BaNi2Si2 (Cmcm), r2SCAN structure, axes b < a < c by HSE06 => ballistic conductance per area (across the (001) plane) 0.264 ×10¹⁵ S/m², ballistic conductance per area (across the (100) plane) 0.251 ×10¹⁵ S/m², ballistic conductance per area (across the (010) plane) 0.279 ×10¹⁵ S/m², ballistic conductance per area (across the (110) plane) 0.268 ×10¹⁵ S/m², ballistic conductance per area (across the (101) plane) 0.274 ×10¹⁵ S/m², ballistic conductance per area (across the (011) plane) 0.305 ×10¹⁵ S/m²
trinickel boride (#62), r²SCAN meta-GGA geometry, axes labelled b, a, c from longest to shortest by PBEsol => ballistic conductance per area (across the (001) plane) 0.732 ×10¹⁵ S/m², ballistic conductance per area (across the (100) plane) 0.540 ×10¹⁵ S/m², ballistic conductance per area (across the (010) plane) 0.816 ×10¹⁵ S/m², ballistic conductance per area (across the (110) plane) 0.666 ×10¹⁵ S/m², ballistic conductance per area (across the (101) plane) 0.682 ×10¹⁵ S/m², ballistic conductance per area (across the (011) plane) 0.779 ×10¹⁵ S/m²
AlPt$_2$ (#62), relaxed using the r2SCAN functional, b the shortest axis and c the longest by r2SCAN => ballistic conductance per area (across the (001) plane) 0.539 ×10¹⁵ S/m², ballistic conductance per area (across the (100) plane) 0.371 ×10¹⁵ S/m², ballistic conductance per area (across the (010) plane) 0.487 ×10¹⁵ S/m², ballistic conductance per area (across the (110) plane) 0.451 ×10¹⁵ S/m², ballistic conductance per area (across the (101) plane) 0.432 ×10¹⁵ S/m², ballistic conductance per area (across the (011) plane) 0.516 ×10¹⁵ S/m²
B19 IrMo by r2SCAN + SOC (remark: not checked against measurements) => ballistic conductance per area (across the (001) plane) 0.864 ×10¹⁵ S/m², ballistic conductance per area (across the (100) plane) 0.972 ×10¹⁵ S/m², ballistic conductance per area (across the (010) plane) 1.10 ×10¹⁵ S/m², ballistic conductance per area (across the (110) plane) 1.10 ×10¹⁵ S/m², ballistic conductance per area (across the (101) plane) 0.970 ×10¹⁵ S/m², ballistic conductance per area (across the (011) plane) 1.06 ×10¹⁵ S/m²
AlPd$_2$ (#62), relaxed using the r2SCAN functional, b the shortest axis and c the longest by r2SCAN => ballistic conductance per area (across the (001) plane) 0.641 ×10¹⁵ S/m², ballistic conductance per area (across the (100) plane) 0.465 ×10¹⁵ S/m², ballistic conductance per area (across the (010) plane) 0.609 ×10¹⁵ S/m², ballistic conductance per area (across the (110) plane) 0.566 ×10¹⁵ S/m², ballistic conductance per area (across the (101) plane) 0.517 ×10¹⁵ S/m², ballistic conductance per area (across the (011) plane) 0.651 ×10¹⁵ S/m²
LuAl (Pbcm), r2SCAN structure, axes c < a < b by r2SCAN => ballistic conductance per area (across the (001) plane) 0.424 ×10¹⁵ S/m², ballistic conductance per area (across the (100) plane) 0.261 ×10¹⁵ S/m², ballistic conductance per area (across the (010) plane) 0.286 ×10¹⁵ S/m², ballistic conductance per area (across the (110) plane) 0.280 ×10¹⁵ S/m², ballistic conductance per area (across the (101) plane) 0.360 ×10¹⁵ S/m², ballistic conductance per area (across the (011) plane) 0.395 ×10¹⁵ S/m²
YNi2Si2 (I4/mmm), r2SCAN structure by PBEsol => ballistic conductance per area (across the (001) plane) 0.799 ×10¹⁵ S/m², ballistic conductance per area (across the (100) plane) 0.673 ×10¹⁵ S/m², ballistic conductance per area (across the (110) plane) 0.645 ×10¹⁵ S/m², ballistic conductance per area (across the (101) plane) 0.718 ×10¹⁵ S/m², ballistic conductance per area (across the (111) plane) 0.674 ×10¹⁵ S/m²
GaPd$_5$P (#123), structure optimized with r2SCAN by r2SCAN + SOC (remark: the lattice has imaginary phonons at 295 K in one or more functionals) => ballistic conductance per area (across the (001) plane) 0.243 ×10¹⁵ S/m², ballistic conductance per area (across the (100) plane) 0.185 ×10¹⁵ S/m², ballistic conductance per area (across the (110) plane) 0.193 ×10¹⁵ S/m², ballistic conductance per area (across the (101) plane) 0.198 ×10¹⁵ S/m², ballistic conductance per area (across the (111) plane) 0.193 ×10¹⁵ S/m²
SnNi$_2$Zr$_2$ (#127) by HSE06 (remark: not checked against measurements; the lattice has imaginary phonons at 295 K in one or more functionals) => ballistic conductance per area (across the (001) plane) 0.694 ×10¹⁵ S/m², ballistic conductance per area (across the (100) plane) 0.231 ×10¹⁵ S/m², ballistic conductance per area (across the (110) plane) 0.224 ×10¹⁵ S/m², ballistic conductance per area (across the (101) plane) 0.633 ×10¹⁵ S/m², ballistic conductance per area (across the (111) plane) 0.587 ×10¹⁵ S/m², ballistic conductance per area (mean over all planes) 0.416 ×10¹⁵ S/m²
HfSb2 (Pnnm), r2SCAN structure, axes c < a < b by PBEsol => ballistic conductance per area (across the (001) plane) 0.101 ×10¹⁵ S/m², ballistic conductance per area (across the (100) plane) 0.0682 ×10¹⁵ S/m², ballistic conductance per area (across the (010) plane) 0.117 ×10¹⁵ S/m², ballistic conductance per area (across the (110) plane) 0.0860 ×10¹⁵ S/m², ballistic conductance per area (across the (101) plane) 0.0984 ×10¹⁵ S/m², ballistic conductance per area (across the (011) plane) 0.103 ×10¹⁵ S/m²
tetragonal Ni$_2$BaAs$_2$ (#139), structure optimized with r2SCAN by r2SCAN + SOC => ballistic conductance per area (across the (001) plane) 0.306 ×10¹⁵ S/m², ballistic conductance per area (across the (100) plane) 0.747 ×10¹⁵ S/m², ballistic conductance per area (across the (110) plane) 0.745 ×10¹⁵ S/m², ballistic conductance per area (across the (101) plane) 0.724 ×10¹⁵ S/m², ballistic conductance per area (across the (111) plane) 0.731 ×10¹⁵ S/m²
BaSi (Cmcm), r2SCAN structure, axes c < a < b by HSE06 => ballistic conductance per area (across the (111) plane) 0.104 ×10¹⁵ S/m²